Computed values

La3SbS6 [#36] by r2SCAN+rVV10 => antimony electric field gradient (Vzz) -11.3 ×10²¹ V/m², electric field gradient asymmetry η at the antimony nucleus 0.57, absolute value of the nuclear quadrupole coupling constant of antimony 149 MHz, Sb NQR frequency ν_NQR (highest line) 42.3 MHz
BaGaIrO6 [P312] by HSE06 => calculated minimum direct band gap 1.52 eV
Cs2GeBr2Cl4 [#139] by r2SCAN+rVV10 => formation energy relative to the convex hull 4 meV per atom, atomisation energy per atom 3.13 eV atom⁻¹, ρ 3.88 g/cm3
Mg2Sc2Y3 [#65] by r2SCAN => Fermi-level DOS projected onto Y 4d orbitals (per eV per Y atom) 0.83, Fermi-level DOS projected onto Sc 3d orbitals (per eV per Sc atom) 0.61
KCrSe2O8 [#12] by r2SCAN => average Bader volume of K 20.1 Å^3, average Bader volume of Cr 7.7 Å^3, average Bader volume of Se 8.4 Å^3, average Bader volume of O 15.8 Å^3
Ba2FeN2 [C2/m] by r2SCAN => mean atoms-in-molecules (AIM) charge on Ba 1.28 e, mean atoms-in-molecules (AIM) charge on Fe 0.70 e, mean atoms-in-molecules (AIM) charge on N -1.63 e
SnBa3O [#74] by r2SCAN+rVV10 => tin electric field gradient (Vzz) 0.13 ×10²¹ V/m², electric field gradient asymmetry η at the tin nucleus 0.93, oxygen electric field gradient (Vzz) -0.03 ×10²¹ V/m²
SnNi6Mg5 [#65] by r2SCAN => heat of formation -0.14 eV atom⁻¹
Hf3TiC2Sb2 [P3m1] by r2SCAN => heat of formation -0.81 eV atom⁻¹
Ag3Zr4 [#139] by r2SCAN => absorptive part ε2 of the interband dielectric function averaged from 800 to 2500 nm 32
PdSn4S3 [Pm] by r2SCAN+rVV10 => reflectance dip wavelength 390 nm, reflectance at the dip minimum 41 %
Ba3In2GeSi [Imm2] by r2SCAN => 5p orbital population per Ba atom (occupied states) 6.0, centroid of the occupied Ba 5p PDOS (EF = 0) -14.02 eV, 5s orbital population per In atom (occupied states) 1.2, centroid of the occupied In 5s PDOS (EF = 0) -5.76 eV, 5p orbital population per In atom (occupied states) 2.5, centroid of the occupied In 5p PDOS (EF = 0) -2.44 eV
CrMo5Ta6 [#71] by r2SCAN => density of states at the Fermi level 0.55 per eV per atom
Mn3Te2Se4 [#156] by r2SCAN+rVV10 => density of states at the Fermi level with spin-orbit coupling 0.34 per eV per atom
Al2Ga2Mn11V [#166] by r2SCAN => 3d orbital population per V atom (occupied states) 3.9, centroid of the occupied V 3d PDOS (EF = 0) -2.08 eV, 3d orbital population per Mn atom (occupied states) 5.6, centroid of the occupied Mn 3d PDOS (EF = 0) -3.35 eV, 4s orbital population per Ga atom (occupied states) 1.3, centroid of the occupied Ga 4s PDOS (EF = 0) -7.45 eV
Na2UHf2Te6 [C2/m] by r2SCAN+rVV10 => mean atoms-in-molecules (AIM) charge on Na 0.85 e, mean atoms-in-molecules (AIM) charge on U 1.65 e, mean atoms-in-molecules (AIM) charge on Hf 1.78 e, mean atoms-in-molecules (AIM) charge on Te -1.15 e
InBiS [#12] by r2SCAN+rVV10 => elastic constant C44 18.9 GPa, elastic constant C55 10.9 GPa, elastic constant C66 10.2 GPa, elastic constant C15 2.1 GPa, elastic constant C25 6.2 GPa, elastic constant C35 -5.0 GPa
In2SeS2 [#109] by r2SCAN+rVV10 => first-neighbor distance r(In–S) 2.47 angstrom, first-neighbor distance r(In–Se) 2.53 angstrom
Sn2CaSe3 [#164] by r2SCAN+rVV10 => valence-band hole effective mass within the ab plane 0.18 mₑ, hole effective mass along c 0.22 mₑ
Sr8P5Te [I-4] by r2SCAN+rVV10 => heat of formation -1.37 eV atom⁻¹
BaLa3Al2 [Pmc21] by r2SCAN => maximum ρλ over the transport axes 47.6 ×10⁻¹⁶ Ω m²
BaCoS2O8 [#2] by r2SCAN+U => elastic constant C45 -5.1 GPa, elastic constant C46 4.9 GPa, elastic constant C56 3.0 GPa
Au2SbTe2 [#164] by r2SCAN+rVV10 => density of states at the Fermi level 0.55 per eV per atom
LaMg7Zn5 [Imm2] by r2SCAN => density of states at the Fermi level 0.27 per eV per atom